Computed values

r²SCAN predicts that Cu$_2$LiSi (space group Fm-3m) has a wavelength (dip in reflectance) of 560 nm and a reflectance (dip in reflectance) of 14 %.

r²SCAN predicts that CaLa4Au5 (space group P4/mmm) has a wavelength (dip in reflectance) of 390 nm and a reflectance (dip in reflectance) of 23 %.

r2SCAN+rVV10 predicts that BiCuSrAs (space group P4/nmm) has a wavelength (dip in reflectance) of 470 nm and a reflectance (dip in reflectance) of 21 %.

r²SCAN gives SnCuSr (space group P-6m2) a wavelength (dip in reflectance) of 420 nm and a reflectance (dip in reflectance) of 25 %.

r²SCAN gives Al$_2$Cu$_2$Sr (space group P4/nmm) a wavelength (dip in reflectance) of 520 nm and a reflectance (dip in reflectance) of 61 %.

r2SCAN+rVV10 predicts that BaAu2BiP (space group P21/m) has a wavelength (dip in reflectance) of 690 nm and a reflectance (dip in reflectance) of 41 %.

r²SCAN gives CuPt$_2$Ti (space group Pmmn) a wavelength (dip in reflectance) of 420 nm and a reflectance (dip in reflectance) of 52 %.

r²SCAN predicts that SnRhNiMg (space group F-43m) has a wavelength (dip in reflectance) of 430 nm and a reflectance (dip in reflectance) of 37 %.

r²SCAN gives Ga$_4$Sr$_3$ (space group Immm) a wavelength (dip in reflectance) of 490 nm and a reflectance (dip in reflectance) of 40 %.

r²SCAN predicts that ScHfZr2P4 (space group P2/m) has a wavelength (dip in reflectance) of 600 nm and a reflectance (dip in reflectance) of 34 %.

r²SCAN gives In$_3$Ni$_2$Mg$_4$ (space group C2/m) a wavelength (dip in reflectance) of 570 nm and a reflectance (dip in reflectance) of 56 %.

r²SCAN gives Rh$_3$VMg$_2$ (space group P4/mmm) a wavelength (dip in reflectance) of 470 nm and a reflectance (dip in reflectance) of 53 %.

r2SCAN+rVV10 gives Ta$_2$CSeS (space group P3m1) a wavelength (dip in reflectance) of 520 nm and a reflectance (dip in reflectance) of 31 %.

r²SCAN predicts that La2Pd3PtSn2 (space group P3m1) has a wavelength (dip in reflectance) of 540 nm and a reflectance (dip in reflectance) of 33 %.

r²SCAN predicts that Ca3Pt4Al4 (space group I-43m) has a wavelength (dip in reflectance) of 420 nm and a reflectance (dip in reflectance) of 39 %.

r²SCAN gives La2Pt4ZnAl3 (space group P-4m2) a wavelength (dip in reflectance) of 420 nm and a reflectance (dip in reflectance) of 37 %.

r²SCAN gives AlZnNiTi (space group F-43m) a wavelength (dip in reflectance) of 560 nm and a reflectance (dip in reflectance) of 42 %.

r2SCAN+rVV10 gives In$_4$SbAs$_3$ (space group P-43m) a wavelength (dip in reflectance) of 430 nm and a reflectance (dip in reflectance) of 36 %.

r²SCAN gives Ru$_4$V$_3$Ge (space group R-3m) a wavelength (dip in reflectance) of 460 nm and a reflectance (dip in reflectance) of 59 %.

r²SCAN gives Ir$_3$W$_2$V (space group Pmmm) a wavelength (dip in reflectance) of 610 nm and a reflectance (dip in reflectance) of 55 %.

r²SCAN gives Au$_2$Pd$_6$Sc (space group P4$_2$/mnm) a wavelength (dip in reflectance) of 430 nm and a reflectance (dip in reflectance) of 50 %.

r²SCAN gives Au$_6$ScY$_5$ (space group Immm) a wavelength (dip in reflectance) of 440 nm and a reflectance (dip in reflectance) of 29 %.

r²SCAN gives Pt$_3$BaGeSi (space group Cmcm) a wavelength (dip in reflectance) of 520 nm and a reflectance (dip in reflectance) of 38 %.

r²SCAN gives Al$_{12}$Rh$_4$Sr$_3$ (space group P6$_3$/mmc) a wavelength (dip in reflectance) of 670 nm and a reflectance (dip in reflectance) of 42 %.

r2SCAN+rVV10 gives Bi$_4$RhNiLa$_2$ (space group P-4m2) a wavelength (dip in reflectance) of 400 nm and a reflectance (dip in reflectance) of 39 %.

r²SCAN predicts that GaTa4Se8 (space group F-43m) has a wavelength (dip in reflectance) of 480 nm and a reflectance (dip in reflectance) of 29 %.

r²SCAN gives Pd$_3$IrZr$_4$ (space group Pm) a wavelength (dip in reflectance) of 440 nm and a reflectance (dip in reflectance) of 45 %.

r²SCAN gives AlRh$_3$Sc$_2$ (space group P4/mmm) a wavelength (dip in reflectance) of 430 nm and a reflectance (dip in reflectance) of 32 %.

r²SCAN predicts that RhVB$_3$ (space group Cmcm) has a wavelength (dip in reflectance) of 510 nm and a reflectance (dip in reflectance) of 49 %.

r²SCAN predicts that Y5ON4 (space group Immm) has a wavelength (dip in reflectance) of 660 nm and a reflectance (dip in reflectance) of 1 %.

r²SCAN gives CsCl-type cobalt monosilicide a wavelength (dip in reflectance) of 520 nm and a reflectance (dip in reflectance) of 45 %.

r²SCAN predicts that InRuSc$_3$ (space group Fmmm) has a wavelength (dip in reflectance) of 470 nm and a reflectance (dip in reflectance) of 48 %.